Calculated properties

tetragonal zircon bismuth vanadium tetraoxide, -2.4% biaxial strain in the (001) plane; DFT (PBE); strain energy: 9.890 meV/atom; average in-plane stress (tensile positive): -4.555 GPa
CdBiO2Cl [P21/m], +1% uniaxial strain along [001], other dimensions held; MACE-MPA-0+D3(BJ) (machine-learned potential); strain energy: 0.615 meV/atom; uniaxial stress σ (positive in tension): 1.017 GPa
rhombohedral Cd4S2SeTe [R3m], -2% biaxial strain in the (0001) plane; DFT (PBEsol); strain energy: 6.453 meV/atom; average in-plane stress (tensile positive): -1.743 GPa
orthorhombic F3Fe2O [Cmcm], -0.5% biaxial strain in the (001) plane; PET-OMat-S (machine-learned potential) (remark: not the ground state); strain energy: 0.308 meV/atom; average in-plane stress (tensile positive): -0.820 GPa
MgZnTe2 [P3m1], +1.5% biaxial strain in the (11-20) plane; DFT (PBEsol); strain energy: 2.999 meV/atom; average in-plane stress (tensile positive): 1.080 GPa
trigonal ordered Mg0.5Zn0.5O [P3m1], +1% biaxial strain in the (0001) plane; WC; strain energy: 1.368 meV/atom; average in-plane stress (tensile positive): 1.831 GPa
brookite TiO2 [Pbca], +0.8% biaxial strain in the (010) plane; rigid-ion Morse (force field); strain energy: 1.545 meV/atom; average in-plane stress (tensile positive): 2.836 GPa
tetragonal tungsten digermanide (WGe2) [I4/mmm], +1.5% uniaxial strain along [001], other dimensions held; MACE-MPA-0 (machine-learned potential); strain energy: 3.338 meV/atom; uniaxial stress σ (positive in tension): 4.398 GPa
monoclinic BiGe2SbTe5 [Cm], -2.25% biaxial strain in the (001) plane; PET-MAD-S 1.6 (machine-learned potential); strain energy: 9.642 meV/atom; average in-plane stress (tensile positive): -1.882 GPa
monoclinic titanium orthosilicate (TiSiO4) [P2], -1.2% uniaxial strain along [010]; SevenNet-0 (machine-learned potential); strain energy: 0.538 meV/atom; uniaxial stress σ (positive in tension): -0.845 GPa
Ge3Si3N8 [C2], +4.5% biaxial strain in the (100) plane; DFT (PBEsol); strain energy: 39.58 meV/atom; average in-plane stress (tensile positive): 13.73 GPa
SnBi2Te4 [I-4m2], -0.5% uniaxial strain along [001]; DFT (PBE); strain energy: 0.268 meV/atom; uniaxial stress σ (positive in tension): -0.420 GPa
ZrNiGe2 [Pmn21], -1% biaxial strain in the (010) plane; MACE-MPA-0 (machine-learned potential); strain energy: 1.621 meV/atom; average in-plane stress (tensile positive): -1.600 GPa
CoNiB2 [P21/m], -2.4% uniaxial strain along [001], other dimensions held; DFT (PBEsol) (remark: doubtful); strain energy: 7.305 meV/atom
orthorhombic AsIn6P5 [C222], +1.2% biaxial strain in the (001) plane; SevenNet-0 (machine-learned potential); strain energy: 2.103 meV/atom; average in-plane stress (tensile positive): 1.028 GPa
monoclinic ordered Cd0.25Zn0.75O [Cm], +2.25% biaxial strain in the (001) plane, other dimensions held; DFT (PBE) (remark: doubtful); strain energy: 9.981 meV/atom
monoclinic As2GaIn2P [Cm], +0.5% uniaxial strain along [001]; MACE-MPA-0 (machine-learned potential); strain energy: 0.152 meV/atom; uniaxial stress σ (positive in tension): 0.361 GPa
orthorhombic AgAuGa4 [Pmn2_1], +0.8% biaxial strain in the (010) plane; PET-OMAD-S (machine-learned potential) (remark: doubtful: it relaxed to a cell whose proportions differ from the given one's by over 8%); strain energy: 0.430 meV/atom; average in-plane stress (tensile positive): 0.521 GPa
tetragonal lead(II) titanate [P4mm], +2% biaxial strain in the (001) plane, other dimensions held; DFT (LDA); strain energy: 11.03 meV/atom; average in-plane stress (tensile positive): 6.995 GPa
Ga3Al2N5 [I-4m2], -1% uniaxial strain along [100]; PET-MAD-S 1.6 (machine-learned potential); strain energy: 1.146 meV/atom; uniaxial stress σ (positive in tension): -3.263 GPa
orthorhombic MoNbSe8W2 [Pmm2], +2% uniaxial strain along [001], other dimensions held; GFN1-xTB (tight binding); strain energy: 3.269 meV/atom; uniaxial stress σ (positive in tension): 2.708 GPa
tetragonal BaO9Sr2Ti3 [P4/mmm], +1.6% biaxial strain in the (001) plane; DFT (PBEsol); strain energy: 6.713 meV/atom; average in-plane stress (tensile positive): 5.612 GPa
monoclinic MoS2Se2W [Pm], -1% biaxial strain in the (001) plane; PET-OMat-S+D3(BJ) (machine-learned potential); strain energy: 2.738 meV/atom; average in-plane stress (tensile positive): -2.391 GPa
hexagonal Au3Cu3Sn2 [P-6m2], -0.8% biaxial strain in the (10-10) plane; MACE-MPA-0 (machine-learned potential); strain energy: 0.206 meV/atom; average in-plane stress (tensile positive): -0.220 GPa
rhombohedral ScSe2Tl [R-3m], -3.6% uniaxial strain along [0001]; DFT (r2SCAN); strain energy: 7.794 meV/atom; uniaxial stress σ (positive in tension): -2.567 GPa
calcio-olivine (calcium orthosilicate), +1.2% biaxial strain in the (010) plane; rigid-ion Morse (force field); strain energy: 1.897 meV/atom; average in-plane stress (tensile positive): 1.807 GPa
monoclinic PdPt4 [C2/m], +1% biaxial strain in the (001) plane; EAM (force field); strain energy: 2.506 meV/atom; average in-plane stress (tensile positive): 2.621 GPa
orthorhombic BaGe2Zr [Pmn2_1], +2% uniaxial strain along [010]; MACE-MPA-0 (machine-learned potential); strain energy: 1.893 meV/atom; uniaxial stress σ (positive in tension): 1.179 GPa
InAl3N4 [P3m1], -1.5% biaxial strain in the (0001) plane; DFT (PBE); strain energy: 6.169 meV/atom; average in-plane stress (tensile positive): -5.657 GPa
hexagonal B3Ru7 [P6_3mc], +2% biaxial strain in the (10-10) plane, other dimensions held; PET-MAD-S 1.6 (machine-learned potential); strain energy: 15.32 meV/atom; average in-plane stress (tensile positive): 10.43 GPa
tetragonal AsMnNa [P4/nmm], +1.2% biaxial strain in the (110) plane; MACE-MPA-0+D3(BJ) (machine-learned potential); strain energy: 1.476 meV/atom; average in-plane stress (tensile positive): 1.065 GPa
tetragonal ordered W0.5Mo0.5O3 [P4mm], -1.5% biaxial strain in the (001) plane; DFT (PBE); strain energy: 7.466 meV/atom; average in-plane stress (tensile positive): -5.250 GPa